Simulation summary

p(2×2)-O on Ru(0001) at a quarter monolayer in hcp hollows, band of the symmetric C-H stretch of CH3 bonded to C (one mode per cell) at the reacting site after the step ZnEt2 → ZnEt* + Et*, in-plane cell area of 1.0 nm² / r²SCAN+rVV10 (remark: the product may have lower forms) / mean length of the stretching bonds: 1.096 Å / Cartesian force constant between the bond's two atoms (along the bond): 29.0 eV/Å²
amorphous mixed oxide of indium, gallium and zinc in the atomic proportions 3:1:1, In atom (bonded to 6 O; to 5 O without the defect; 3.83 Å from the defect) at interstitial H (charge -1; as H on metal; nearest metals Zn at 1.6 Å, In at 1.9 Å, In at 3.0 Å, In at 3.4 Å and In at 3.5 Å) / r2SCAN meta-GGA (remark: not checked against measurements; a learned potential made the glass; usually not the lowest form at this charge; without the cell's charged background, about 0.2 eV higher per unit of positive charge; with the core hole its sign may differ) / initial-state In 1s binding-energy shift (relative to its element's mean in the defect-free film): 0.20 eV / initial-state In 1s binding-energy shift (relative to the same atom without the defect): -0.18 eV
amorphous ZrO2 on amorphous Al2O3, O atom (bonded to 3 Al at 1.75 to 1.96 Å; 4.3 Å from the defect's centre; 4.7 Å into the amorphous Al2O3 from the interface) at an O vacancy (charge +2; 3.0 Å into the amorphous Al2O3 from the interface) in a stack / HSE06 hybrid DFT (remark: one small model of the interface; includes a wider rearrangement of the stack) / intrinsic-atomic-orbital (IAO) charge of O (ground state): -0.89 e
the aqueous oxidation of the Si-H bond of SiH(SiH3)2-H (a cluster model of silicon) by H2O2, no further explicit waters, etchant at 1 mol/L, one-step oxidation / LC-ωPBE-D3(BJ)/SMD//B3LYP-D4 (remark: this method missed its lab check) / Gibbs energy barrier at 25 °C (largest rise from the reactants or any minimum reached first): 188.4 kJ/mol / log10 of the Eyring rate per bond in s⁻¹ (25 °C, 1 mol/L of etchant): -20.2
bare α-Al<sub>2</sub>O<sub>3</sub> (0001) substrate, C atom (bonded to 3 H and Al, and to Al of the surface; one of 2 alike) of intact adsorbed AlMe2(OiPr), adsorption density 0.73 nm⁻² / PBEsol ΔSCF on r²SCAN+rVV10 geometries (remark: not checked against measurements; at best metastable, as a reacted form is lower) / core-level C 1s binding-energy shift (relative to C bonded to 3 H and Al in gaseous AlMe2(OiPr)): -0.08 eV
amorphous gallium zinc oxide with an atomic Ga:Zn ratio of 1:1, O atom (bonded to 2 Ga and 1 Zn; 3.25 Å from the defect) at interstitial H (charge -1; as a hydroxyl; nearest metals Zn at 2.4 Å, Zn at 2.5 Å, Ga at 2.6 Å, Zn at 2.7 Å and Ga at 2.9 Å) / HSE06 on r²SCAN geometries (remark: such values missed their lab check; a learned potential made the glass; metals trap two of the electrons) / quadrupole coupling C_Q of ¹⁷O: 5.70 MHz
aluminum nitride, C–Li defect pair (C<sub>N</sub>–Li<sub>Al</sub>), charge -2, C3v symmetry, atom: the defect's C, with 3 Al and 1 Li as neighbours / r2SCAN meta-GGA / on-site force constant (stiffest axis, with all other atoms held): 26.4 eV/Å² / on-site force constant (middle axis, with all other atoms held): 26.3 eV/Å² / on-site force constant (softest axis, with all other atoms held): 10.1 eV/Å²
Mg-Sn codoped zincblende GaN with 25% and 25% of the cations replaced, respectively, σ = 0, single SQS configuration, Ga<sub>24</sub>Mg<sub>12</sub>Sn<sub>12</sub>N<sub>48</sub> / HSE06 on r²SCAN+rVV10 geometries (remark: not checked against measurements) / highest filled level relative to the wurtzite phase's (aligned at the anions): -0.11 eV / lowest empty level relative to the wurtzite phase's (aligned at the anions): -0.07 eV
monocation [Ru(HSO<sub>4</sub>)(H<sub>2</sub>O)<sub>5</sub>]⁺ in water solution, octahedral, singlet, ligand bound by 1 sulfuryl O, protonated at sulfuryl O; ligand, in any protonation state: sulfate / ωB97M-V/SMD//B3LYP-D4 with no outer waters / Wiberg bond order from Ru to the ligand's sulfuryl O: 0.30 / lowest Wiberg bond order from Ru to water: 0.27 / highest Wiberg bond order from Ru to water: 0.31
Al(CH<sub>3</sub>)<sub>2</sub>Cl* → Al(CH<sub>3</sub>)Cl* + CH<sub>3</sub>* on Br-precovered, Al-terminated Al<sub>3</sub>Ti(110) (8.6 Br/nm²), in-plane cell area 1.4 nm² / harmonic transition-state theory on r²SCAN+rVV10//rev-vdW-DF2 (remark: the same calculation in rev-vdW-DF2 missed its lab check on clean surfaces' barriers; the layer has a lower arrangement that the search missed; counts from the reactant's rearranged layer; the top may be too high, as its layer is in a higher form than the reactant's; may include a further rebuilding of the surface; a lower path, on which other bonds change too, may exist; only an estimate, as no saddle converged; may be too fast, as any rise to the separated fragments isn't counted) / log10 of the reaction probability per collision from the gas (300 °C, if the layer doesn't block it): -40.5
(101) face of α-cristobalite (SiO<sub>2</sub>) bearing 4.9 single silanols (≡Si–OH) per square nanometre, reaction O-H* + SiCl4 + MeNH2 → O-SiCl3* + MeNH2·HCl (first ligand exchange), in-plane supercell area of 1.63 nm² / r²SCAN+rVV10 / change in the cell's outward dipole (after the step, with any gaseous product gone, from the surface before the step): 0.09 e Å
amorphous indium gallium oxide with an atomic In:Ga ratio of 2:1, O atom (bonded to 3 In; 3.00 Å from the defect) at interstitial H (charge +1; as a hydroxyl; nearest metals In at 2.6 Å, Ga at 2.6 Å, In at 2.7 Å, In at 2.8 Å and In at 3.5 Å) / r2SCAN meta-GGA (remark: such values missed their lab check; a learned potential made the glass) / quadrupole coupling C_Q of ¹⁷O: 2.66 MHz / field-gradient asymmetry η: 0.10
gaseous SnOI2, name: diiodooxotin / binary-encounter-Bethe (BEB) theory on G0W0 levels//ωB97X-D3(BJ) (remark: not checked against measurements) / total electron-impact ionization cross section at 10 eV: 0.0156 Å² / total electron-impact ionization cross section at 12 eV: 1.17 Å² / total electron-impact ionization cross section at 15 eV: 4.07 Å² / total electron-impact ionization cross section at 20 eV: 8.06 Å² / total electron-impact ionization cross section at 30 eV: 12.7 Å² / total electron-impact ionization cross section at 50 eV: 15.7 Å²
AlAs (F-43m) with S on 3.12% of the As sites (6.8×10²⁰ cm⁻³), periodic array of neutral dopants, at the undoped r2SCAN lattice, no spin-orbit coupling / LAK on r²SCAN geometries (remark: not checked against measurements) / Fermi level above the conduction band edge: 0.292 eV
IGZO (P2/m), Mn on the Ga site, Ga and Zn ordered in rows, charge -1, spin 5/2, about Cs symmetry, nucleus: Mn with 5 O at 2.06 to 2.27 Å, part of the defect and with the most spin / r²SCAN on HSE06 geometries / net spin on the atom (in its Voronoi cell): 4.572 electrons
amorphous indium gallium oxide with an atomic In:Ga ratio of 3:1, O atom (neighbours In at 2.09 Å (which has 5 O), In at 2.11 Å (6 O), In at 2.27 Å (6 O), In at 2.40 Å (6 O); 2.71 Å from the defect) at interstitial H (charge -1; as H on metal; nearest metals Ga at 1.6 Å, In at 2.4 Å, In at 3.1 Å, In at 3.3 Å and Ga at 3.6 Å) / HSE06 ΔSCF on r²SCAN geometries (remark: not checked against measurements; a learned potential made the glass; usually not the lowest form at this charge; includes a lasting rearrangement of the glass; without the cell's charged background, about 0.2 eV higher per unit of positive charge) / core-level O 1s binding-energy shift (relative to its element's mean in the defect-free film): -0.58 eV